Calculated properties

## monoclinic hafnium oxide [#14], substitutional F on the O site, net charge -1, oxygen site of coordination number 3, defect symmetry C1
RPBE at r2SCAN's lattice results
average F–Hf bond length over 2 bonds to the defect F: 2.201 Å